Calculated properties

[optB88-vdW//rev-vdW-DF2] the reaction AlH(acac)* → Al(acac)* + H* on Ni(111), acac: acetylacetonate (remark: the same calculation in rev-vdW-DF2 missed its lab check): energy barrier for the surface reaction from the adsorbed initial state = 0.05 eV
[LDA] Y-doped ferroelectric orthorhombic HfO₂ (Pca2_1, 12.5% of cation sites) with charge-compensating vacancies on 3.12% of the O sites and the dopants successively filling adjacent cation planes perpendicular to the a axis, stress-free, Hf28Y4O62 cell: mean static dielectric constant at fixed strain = 22.7, ε11^S (static, a = long axis) = 19.4, constant-strain static dielectric constant, b-axis component = 23.0, static dielectric constant along the polar c axis at fixed strain = 25.7
[ωB97M-V//ωB97X-D3(BJ)] gas-phase dissociation Zn(OH)(hfac)⁻ → Zn(OH)⁻ + hfac, hfac: hexafluoroacetylacetonato (remark: not checked against measurements): dissociation energy at 0 K = 4.73 eV
[LAK on r2SCAN geometries] amorphous InGaZnO4 of low density (5.53 g/cm³), Zn atom (bonded to 4 O at 1.90 to 2.00 Å), defect-free, quenched sample 7 (remark: such values missed their lab check; a learned potential made the glass): ⁶⁷Zn NMR quadrupolar coupling parameter C_Q = 24.5 MHz
[rev-vdW-DF2//r2SCAN+rVV10] α-Al₂O₃(0001) slab with a fluorinated surface holding 15.3 F per nm², reaction AlI3* → Al vacancy + AlI3(g) at a top Al atom (originally bonded to 3 O and 3 F), 1.37 nm² cell (remark: not checked against measurements): desorption energy (E_des) of the etch product = 0.69 eV
[r2SCAN+rVV10] amorphous WO₃ with 4.1 OH/nm² (model of the native oxide on W), reaction MoCl5 → MoCl4* + Cl*, 1.46 nm² cell (remark: one patch of a glass that a learned potential made; the saddle may be that of another motion): Bader atomic charge of the W atom taking part in the reaction, at the transition state = 3.01 e, Bader atomic charge of the O atom taking part in the reaction, at the transition state = -1.02 e, Bader atomic charge of the Mo atom taking part in the reaction, at the transition state = 2.22 e, Bader atomic charge of the Cl atom taking part in the reaction, at the transition state = -0.53 e
[HSE06 on r2SCAN+rVV10 geometries] monoclinic P21/c ZrO₂ with 3.12% cation-site Mg doping and 1.56% of O sites vacant for charge compensation, clamped to the polar phase's (111) plane at -1% biaxial strain, in its own lowest orientation, one quasi-random Zr31MgO63 cell (remark: not checked against measurements; the monoclinic phase is strongly distorted): highest occupied level relative to that of the polar Pca2_1 film, aligned at the anions = -0.13 eV, conduction band minimum relative to that of the polar Pca21 film (aligned at the anions) = 0.14 eV
[B2GP-PLYP-D3(BJ)//ωB97X-D3(BJ)] gaseous Co(NO), name: nitrosylcobalt (remark: the triplet is spin-contaminated, so the true gap may differ much; a ground state's spin is unsure; lacks the spin-orbit correction): triplet energy relative to the singlet (without ZPE) = -0.36 eV
[rev-vdW-DF2] CH₃CHCH₂* dissociation to CH₂CHCH₂* + H* on Si-terminated RhSi(011), a MnP-type structure indexed with b < a < c: C-H bond length in the transition state (breaking bond) = 1.47 angstrom, ν_imag of the transition state (magnitude, slab frozen) = 635 cm^-1, total net Bader charge of the adsorbed species in the TS geometry = -0.35 e, ZPE difference between transition state and initial state = -0.17 eV
[r2SCAN-D4//ωB97X-D3(BJ)] loss of one Ta atom from Ta(NH₂) to give NH₂ in the gas phase (remark: not checked against measurements; an atom's spin-orbit lowering may be too small): BDE(0 K) = 4.12 eV
[r2SCAN+rVV10] otherwise H-terminated Si(110), reaction GeH3Cl(g) → GeH3* + Cl* (dissociative adsorption) at two bonded surface atoms (bare Si and bare Si), 1.25 nm² cell: Ge–Si distance for the bond formed in the reaction, in the product = 2.40 angstrom, Cl–Si distance for the bond formed in the reaction, in the product = 2.09 angstrom
[r²SCAN] cerium-doped tetragonal-phase Hf₀.₅Zr₀.₅O₂ (P42/nmc), doping level 9.38% of cation sites, stress-free, one quasi-random Zr15Hf14Ce3O64 cell (remark: not checked against measurements): direction-averaged optical permittivity = 5.13
[RPBE on r2SCAN geometries] Ir (Fm-3m), Cr on Ir's site at the coherent twin boundary on (111) (remark: not checked against measurements; this method finds another magnetic state): ΔE_seg (site adjacent to the fault plane, nearest position, negative = segregation favored) = -0.062 eV, segregation energy at the lowest-energy site near the fault (negative = bound) = -0.084 eV
[RPBE//rev-vdW-DF2] CH3CCHC(CH2)O adsorbed on Sc/Si-terminated ScSi(010) (axes c < a < b) (remark: the same calculation in rev-vdW-DF2 missed its lab check): formation energy w.r.t. CH₄(g) + H₂O(g) + H₂(g) = 5.48 eV
[transition-state theory on optB88-vdW//r2SCAN+rVV10] bare TiN(100), reaction CHO2* → H* + CO2 at a full inhibitor layer of HCOOH (bound by HCOOH → CHO2* + ½ H2; 5.6 per nm²), 1.78 nm² cell (remark: r2SCAN+rVV10 missed its lab check on layers' densities and losses; a higher saddle may lie on the way): log10 of the net turnover frequency in s⁻¹ at 150 °C, neglecting competing reactions = -13.9, log10 of the net turnover frequency in s⁻¹ at 250 °C, neglecting competing reactions = -8.0, log10 of the net turnover frequency in s⁻¹ at 350 °C, neglecting competing reactions = -4.0, log10 of the net turnover frequency in s⁻¹ at 450 °C, neglecting competing reactions = -1.1
[HSE06 on r2SCAN+rVV10 geometries] zinc blende GaN with La on 8.33% of the cation sites, stress-free, one quasi-random Ga44La4N48 cell (remark: not checked against measurements): VBO vs. wurtzite phase, anion-site alignment = -0.06 eV, CBM relative to wurtzite CBM (aligned at the anions) = -0.10 eV